| formula | symmetry | system | theory | remark | specific surface energy [J/m²] |
|---|---|---|---|---|---|
| W-Pt-Ni compound WPtNi$_{2}$ | I-4m2, No. 119 | (100) facet, 5.5 Å film | GGA-PBEsol | - | 3.0 |
| Y-Pt-Al compound YPt$_{5}$Al$_{2}$ | I4/mmm, No. 139 | (100) facet, 6.1 Å film | r2SCAN meta-GGA | - | 1.8 |
| cesium ytterbium iodide (CsYbI$_{3}$) | Pnma, No. 62 | (001) facet, 16.6 Å film | r2SCAN meta-GGA | - | 0.2 |
| La-Ag-Zn compound LaAg$_{2}$Zn | R-3m, No. 166 | (11-20) facet, 11.4 Å film | r2SCAN meta-GGA | - | 1.0 |
| Ba-Cu-Ga compound BaCu$_{2}$Ga$_{5}$ | Immm, No. 71 | (010) facet, 17.7 Å film | GGA-PBEsol | - | 1.0 |
| manganese palladium sulfide (MnPdS$_{2}$) | R-3m, No. 166 | (10-10) facet, 5.4 Å film | vdW-DF-C09 | doubtful: it includes the strain energy of another functional's geometry | 0.8 |
| (110) full-Heusler BiAuSr$_{2}$ surface | - | 5.6 Å film | HSE12s | doubtful: it includes the strain energy of another functional's geometry | 0.5 |
| calcium tin telluride (CaSn$_{2}$Te$_{3}$) | Immm, No. 71 | (100) facet, 11.2 Å film | DFT-LDA | doubtful: it includes the strain energy of another functional's geometry | 0.5 |
| (010) Cd$_{3}$PbSe$_{2}$Te$_{2}$ surface | Amm2, No. 38 | 10.1 Å film | PET-OMat-S (machine-learned potential) | - | 0.1 |
| ScTi3In3 | P63/m | (0001) surface, 4.7 Å film | r2SCAN meta-GGA | - | 1.2 |
| TiMo8 | C2/m | (100) surface, 18.0 Å film | HSE06 hybrid DFT | doubtful: it includes the strain energy of another functional's geometry | 3.4 |
| Hf3RhAu2Al3 | P-62m | (10-10) surface, 5.8 Å film | MS-B86bl | doubtful: it includes the strain energy of another functional's geometry | 2.1 |
| Y3Te2S2 | C2/m | (001) surface, 7.2 Å film | HSE06 hybrid DFT | doubtful: it includes the strain energy of another functional's geometry | 0.4 |
| La-Au-In compound LaAu$_{2}$In$_{2}$ | I4/mmm, No. 139 | (100) facet, 6.5 Å film | r2SCAN meta-GGA | - | 0.9 |
| MgGa3 | Pm-3m | (111) surface, 4.8 Å film | GGA-PBEsol | - | 0.6 |
| Y5NiAu4 | P4/mmm | (101) surface, 6.9 Å film | HSE06 hybrid DFT | doubtful: it includes the strain energy of another functional's geometry | 1.1 |
| rubidium potassium arsenide (Rb$_{2}$KAs) | P6$_{3}$/mmc, No. 194 | (11-20) facet, 14.6 Å film | DFT-LDA | doubtful: it includes the strain energy of another functional's geometry | 0.3 |
| Ag-Cu-Al compound Ag$_{2}$Cu$_{7}$Al$_{3}$ | Imm2, No. 44 | (010) facet, 5.5 Å film | PET-MAD-S 1.6 (machine-learned potential) | - | 1.8 |
| sodium nickel oxide (NaNiO$_{2}$) | Pmmn, No. 59 | (100) facet, 7.0 Å film | HSE06 hybrid DFT | doubtful: it includes the strain energy of another functional's geometry | 1.0 |
| thorium chromium sulfide (ThCrS$_{3}$) | Pnma, No. 62 | (100) facet, 14.2 Å film | HSE06 hybrid DFT | not the ground state; doubtful: it includes the strain energy of another functional's geometry | 0.6 |
| rubidium calcium tin selenide (Rb$_{2}$CaSn$_{2}$Se$_{4}$) | C2/m, No. 12 | (100) facet, 7.7 Å film | DFT-LDA | doubtful: it includes the strain energy of another functional's geometry | 0.3 |
| RbAgO2 | Cmcm | (100) surface, 9.3 Å film | r²SCAN+rVV10 | - | 0.3 |
| Ti-Ir-Ga compound Ti$_{5}$IrGa$_{2}$ | I4/mmm, No. 139 | (100) facet, 6.8 Å film | r2SCAN meta-GGA | - | 1.9 |
| Fe-Co-Ni compound Fe$_{3}$Co$_{2}$Ni$_{7}$ | C2, No. 5 | (001) facet, 6.0 Å film | SevenNet-0 (machine-learned potential) | - | 1.8 |